{"formula": "HfZrO4", "sg": "Pc", "case": "Au on Hf's site, polar orthorhombic phase, Hf and Zr in alternate (001) planes, charge 0, spin 1/2, about C1 symmetry", "xc": "DD-PBE0 on HSE06 geometries", "net spin on all the Au atoms [electrons]": 0.34, "net spin on all the Hf atoms [electrons]": 0.00, "net spin on all the O atoms [electrons]": 0.67, "net spin on all the Zr atoms [electrons]": 0.00}
{"formula": "ZnO (wurtzite), Zr content 4.17% of cation sites, compensating cation vacancies 4.17% of cation sites", "case": "0 GPa, one Zn44Zr2O48 quasirandom supercell, lowest of the unconstrained ferroelectric switching paths found, 48 formula units", "xc": "LDA", "remark": "not checked against measurements", "switching barrier [meV per formula unit]": 67.8}
{"formula": "a parallel bilayer of Sb2Te3 in AbCaB AbCaB stacking", "case": "sites lettered from the bottom, anions in capitals", "xc": "LDA", "remark": "not checked against measurements", "energy relative to AbCaB CaBcA stacking [meV per unit cell]": 75.59, "interlayer spacing between the facing atomic planes [Å]": 2.902, "interlayer shear mode of rigid layers [cm-1]": 10.8, "interlayer breathing mode of rigid layers [cm-1]": 24.0}
{"formula": "Ta", "sg": "P42/mnm", "case": "B migration by the interstitial mechanism, in the slowest direction, along [001]", "xc": "PBEsol + harmonic transition-state theory on rescaled r²SCAN geometries and vibrations", "remark": "the same calculation in r2SCAN missed its lab check on diffusivities", "log10 of the diffusivity in m²/s (100 °C)": -21.1, "log10 of the diffusivity in m²/s (400 °C)": -14.4, "log10 of the diffusivity in m²/s (800 °C)": -11.3, "activation energy of diffusion (Arrhenius slope at 400 °C) [eV]": 1.11, "log10 of the diffusion prefactor D0 in m²/s (400 °C)": -6.1}
{"formula": "amorphous In-Ga oxide (In:Ga = 3:1)", "case": "Ga atom (bonded to 4 O at 1.80 to 1.91 Å), defect-free, quenched sample 8", "xc": "r²SCAN", "remark": "such values missed their lab check; a learned potential made the glass", "quadrupole coupling C_Q of ⁷¹Ga [MHz]": -24.7, "field-gradient asymmetry η": 0.32}
{"formula": "NH2/H-terminated AlN(10-10) (one NH2 on each surface Al, one H on each surface N)", "case": "band of the rock of CH3 bonded to C (mixed with the rock of CH3 bonded to N; the higher in wavenumber of 2 such; 2 modes per cell) at the reacting site after the step N-H* + Hf(NEtMe)4 → N-Hf(NEtMe)3* + HNEtMe, A_cell = 0.9 nm²", "xc": "r²SCAN+rVV10", "remark": "noisy force constants; the product may have lower forms", "harmonic wavenumber of the band's lowest mode [cm-1]": 1084, "harmonic wavenumber of the band's highest mode [cm-1]": 1101}
{"formula": "diamond-cubic Ge", "sg": "Fd-3m", "case": "N on Ge's site next to a vacancy of Ge, in its lowest form at each charge", "xc": "r²SCAN", "remark": "the spin is unsure", "transition level above valence band (-1/-2) [eV]": 0.29, "pressure coefficient of the transition level's height above the valence band (-1/-2) [meV/GPa]": -2, "pressure coefficient of the transition level's depth below the conduction band (-1/-2) [meV/GPa]": 49}
{"formula": "non-crystalline In–Ga–Zn oxide with [In]:[Ga]:[Zn] = 1:2:1", "case": "O atom (neighbours Ga at 1.81 Å (which has 4 O), Zn at 1.83 Å (3 O), Zn at 1.96 Å (4 O); 2.87 Å from the defect) at an O vacancy (charge +2; the missing O was bonded to 1 In, 1 Ga and 1 Zn; nearest metals Zn at 2.4 Å, Ga at 2.8 Å, In at 2.9 Å, Ga at 3.1 Å and Ga at 3.2 Å), broadened by 1 eV, energy scale aligned to the experimental peak of ZnO", "xc": "LAK with a full core hole on r²SCAN geometries", "remark": "not checked against measurements; a learned potential made the glass", "peak cross-section of the O K-edge absorption (1st of 3 peaks) [Mb]": 1.24, "peak cross-section of the O K-edge absorption (2nd of 3 peaks) [Mb]": 0.79, "peak cross-section of the O K-edge absorption (3rd of 3 peaks) [Mb]": 0.36}
{"formula": "non-crystalline In–Ga–Zn oxide with [In]:[Ga]:[Zn] = 1:1:4", "case": "O atom (neighbours Ga at 1.96 Å (which has 4 O), Zn at 1.97 Å (4 O), Zn at 2.14 Å (4 O), Zn at 2.14 Å (4 O); 1.78 Å from the defect) at an O vacancy (charge +2; the missing O was bonded to 1 Ga and 3 Zn; nearest metals Ga at 1.8 Å, Zn at 2.0 Å, Zn at 2.3 Å, Zn at 2.5 Å and Ga at 2.9 Å)", "xc": "LAK on r²SCAN geometries", "remark": "such values missed their lab check; a learned potential made the glass", "quadrupole coupling C_Q of ¹⁷O [MHz]": -3.99, "field-gradient asymmetry η": 0.59}
{"formula": "otherwise clean Ge(001)-(2×1) surface", "case": "reaction SiH3* → SiH2* + H* (decomposition of an adsorbed fragment; the group's H moves to a surface Ge atom that is three or more bonds from its site, and its Si atom bonds to a surface Ge atom that is two bonds from its site) at the two atoms of one dimer (Ge-SiH3 and Sn-H), lateral cell area of 2.56 nm²", "xc": "HSE06-D3(BJ)//r²SCAN+rVV10", "remark": "not checked against measurements; a bare dimer is flat rather than buckled in some state", "reaction energy [eV]": 0.38, "reaction energy (to the product, at the best site found) [eV]": -0.13}
{"formula": "wurtzite gallium nitride", "case": "defect pair of sulfur on the nitrogen site and fluorine on the nitrogen site (SN–FN), total spin moment of 0 μB in the +3 charge state and 1 μB in the +2 charge state, with a metastable structure in the +3 charge state", "xc": "r²SCAN", "remark": "one charge is never the lowest (negative U); the pair isn't bound at some charges; one vibration describes it poorly; such values missed their lab check", "Huang Rhys factor (charge +3, from the geometry of charge +2)": 49, "effective phonon energy (charge +3, along the +3/+2 configuration coordinate) [meV]": 26, "effective phonon energy (charge +2, along the +3/+2 configuration coordinate) [meV]": 28}
{"formula": "hcp-Ru STGB (11-21)[1-100] with Nb solute", "case": "solute concentration at the boundary of 1 atom/0.84 nm²", "xc": "r²SCAN", "remark": "this method missed its lab check", "segregation energy from a substitutional site in bulk Ru (negative if bound) (most stable site) [eV]": -0.36}
{"formula": "amorphous In-Zn oxide (In:Zn = 2:1)", "case": "Zn atom (bonded to 4 O; 2.44 Å from the defect) at interstitial H (charge -1; as a hydroxyl; nearest metals Zn at 2.3 Å, Zn at 2.4 Å, Zn at 2.7 Å, In at 2.7 Å and In at 3.0 Å)", "xc": "HSE06 on r²SCAN geometries", "remark": "such values missed their lab check; a learned potential made the glass; it may ionize in a larger cell; metals trap two of the electrons, and in HSE06 such forms are almost never as stable as charge +1", "quadrupole coupling C_Q of ⁶⁷Zn [MHz]": 35.8}
{"formula": "wurtzite zinc oxide", "case": "defect pair of nitrogen on the oxygen site and indium on the zinc site (NO–InZn), minimum-energy configuration at every charge state", "xc": "DD-r²SCAN", "remark": "not checked against measurements", "relaxation volume (charge 0) [Å³]": 7.5, "slope of the formation energy with tensile biaxial strain in the (001) plane (charge 0) [meV/%]": -84, "slope of the formation energy with tensile strain under uniaxial stress along [100] (charge 0) [meV/%]": -23}
{"formula": "β-silicon nitride", "case": "defect pair of the hydrogen interstitial and antisite silicon on the nitrogen sublattice (H_{i}–Si_{N}), N site surrounded by 3 Si atoms averaging 1.74 Å away, m_tot(q = +1) = 1 μB, m_tot(q = 0) = 0 μB", "xc": "HISS", "remark": "one charge is never the lowest (negative U); such values missed their lab check", "vertical emission energy if radiative (electron capture at charge +1) [eV]": 3.30, "vertical photoionization energy (electron release from charge 0) [eV]": 6.18, "vertical emission energy if radiative (hole capture at charge 0) [eV]": 0.44, "vertical photoionization energy (hole release from charge +1) [eV]": 3.32}
{"formula": "single-layer MoS2", "case": "one impact of a neutral 25 eV N atom, normal incidence, impact parameters 1.44 Å and 1.89 Å to two topmost S atoms, T = 0 K, at maximum force on the projectile", "xc": "RPBE on r²SCAN geometries", "remark": "not checked against measurements; one trajectory, not a mean", "potential energy (relative to the slab at rest and the projectile far away) [eV]": 3.76}